Sc6Zn6SnPb2 (C2/m); DFT (r2SCAN); minimum distance from Zn to its nearest neighbors 2.466 Å; largest Zn–ligand distance in the first coordination shell 2.928 Å
Pb2CdZnSe4 (Pm); hybrid DFT (HSE06); minimum distance from Zn to its nearest neighbors 2.487 Å; largest Zn–ligand distance in the first coordination shell 2.521 Å
Sc2Au2Zn3 (C2/m); DFT (r2SCAN); minimum distance from Zn to its nearest neighbors 2.457 Å; largest Zn–ligand distance in the first coordination shell 2.699 Å
Cu4ZnCdGe2S2Se6 (Cm); hybrid DFT (HSE06); minimum distance from Zn to its nearest neighbors 2.419 Å; largest Zn–ligand distance in the first coordination shell 2.530 Å